First-principles data

When the As_Te defect (site 3 of 5) in a sheet of In₂Ga₄Te₅Se (site fraction 1/15) is calculated with r²SCAN, the computed largest gap near EF is 1.500 eV and the computed electronic gap between occupied and empty levels is 0.000 eV.
When the neutral Sb_Se defect (site 1 of 2) in Y₆Ge₂SbSe₃ (P1̄) (36 atoms/cell) is calculated with rMS-RPBEl, the density of electronic states g(E) within roughly 0.4 eV on either side of the Fermi level is 0.182 states/eV per atom.
Measurements on undoped InS (orthorhombic, Pnnm) find a band gap of 1.9 eV. When Si substituting for In in InS (Pnnm) (1 in 16) is calculated with PBEsol (remark: doubtful: it relaxed to a cell whose proportions differ from the given one's by over 8%), the computed largest gap near EF is 0.419 eV and the computed electronic gap between occupied and empty levels is 0.000 eV.
When the neutral V_N defect (site 1 of 3) in Al₄N₃P (P3m1) (32 atoms/cell) is calculated with r²SCAN, the density of electronic states g(E) within roughly 0.4 eV on either side of the Fermi level is 0.112 states/eV per atom.
We ran rVV10 on Sn3S5Se (P31m) and found that its formation energy from the elements is -0.46 eV atom⁻¹.
When a (112̄0) slab of AuSn₂Sb (R3̄m) (film 4.2 angstroms in thickness) is calculated with r2SCAN+SOC, the WF is 4.64 eV.
We ran PBEsol on Cu₂GaBSeS₃ (Cc) and found that its volume is 16.7 Å³ per atom.
We ran HSE12s on Na₂CrO₄ (I4̄2m) and found that its average electron effective mass is 2.95 mₑ.
When trirutile Li₂TiF₆ is calculated with DD-r2SCANH, the computed largest gap near EF is 9.861 eV and the computed electronic gap between occupied and empty levels is 9.861 eV.
When a nanosheet of Sn₂GeS₂Se₄ (C2/m) (2L) is calculated with HISS, the computed E_gap is 1.38 eV.
When a (101̄0) slab of hexagonal close-packed Ba (film 11.3 angstroms in thickness) is calculated with HSE06 (remark: doubtful: it includes the strain energy of another functional's geometry), the surface energy γ is 0.34 J/m².
We ran HSE06+D3 on Hf₃SnSe₈ (P2/m) and found that its computed minimum vertical band gap is 0.867 eV.
We ran r2SCANh on CuHg₂GaTe₂S₂ (C2) (remark: doubtful: it includes the strain energy of another functional's geometry) and found that its ΔH_mix relative to CuHg₂GaS₄ (I4̄2m) and CuHg₂GaTe₄ (I4̄2m) is 22.34 meV/atom.
When BaCaIrZn₆ (P3m1) is calculated with PET-OMat-S (machine-learned potential), the volume is 20.6 Å³ per atom.
When Zr2AgIn (P4/mmm) is calculated with HSE06, the density of electronic states g(E) within roughly 0.4 eV on either side of the Fermi level is 0.654 states/eV per atom.
We ran PBEsol+DMFT on the neutral V_Rh defect (6-fold site) in MnRh₅Se₈ (I4̄m2) (28 atoms/cell) and found that its largest local d moment surviving at long times in the paramagnet is 3.895 μB and its highest instantaneous on-site magnetic moment of the d electrons is 4.023 μB.
We ran HSE06 on Pt₉CuZn₂ (P4/mmm) and found that its density of electronic states g(E) within roughly 0.4 eV on either side of the Fermi level is 0.613 states/eV per atom.
We ran PET-OMat-S (machine-learned potential) on Y₄AgIn (P4/mmm) and found that its volume is 28.2 Å³ per atom.
When the Au_Ni defect in ZrNi₂Si₂ (I4/mmm) (site fraction 1/10) is calculated with r²SCAN, the substitution energy is 1.48 eV.
When Sc4Ta2BC3 (P1) is calculated with HSEsol, the computed E_gap is 0.00 eV.
We ran PBEsol on the In_Bi defect (9-fold site) in La₇Bi₃N₂ (I4/mmm) (site fraction 1/6) and found that its substitution energy is 1.16 eV.
We ran HSE06 on a (0001) slab of Sc₄Co₂Cu (R3̄m) (film 14.1 angstroms in thickness) and found that its computed E_gap is 0.00 eV.
When ordered Ga₀.₅Al₀.₅N (Pna2₁) is calculated with PBEsol, the volume is 10.9 Å³ per atom.
When the (101) surface of Ba4Sr4Ca5 (I4/m) (5.5 Å film) is calculated with PBEsol, the density of electronic states g(E) within roughly 0.2 eV on either side of the Fermi level is 1.539 states/eV per atom.